compound; symmetry; system; method; remark; result
TiN(001)/a-Al2O3/TiN(001) stack with 5.2 extra O atoms per nm²; -; "N atom (bonded to 5 Ti at 2.04 to 2.20 Å; 2.3 Å from the defect's centre; in the electrode's outer plane) at Si on Al's site (2.2 Å into the amorphous Al2O3 from the electrode's outer plane) in a stack"; LAK ΔSCF on r2SCAN geometries; "atoms' shifts narrowly missed their lab check; one small model of the interface; the stack has a lower, rebuilt form"; change in the same atom's N 1s binding energy on introducing the defect 0.06 eV
wurtzite GaN; No. 186; rhodium dopant on a gallium site (RhGa), charge +2, atom: N with 1 Rh at 1.92 Å and 3 Ga at 2.02 Å, 1.9 Å from the defect; r2SCAN ΔSCF; "such values missed their lab check; less sure, as charge may have moved towards the hole"; "N 1s XPS chemical shift relative to the defect-free host 1.57 eV; final-state relaxation contribution to the N 1s BE shift from the perfect-lattice value -0.58 eV"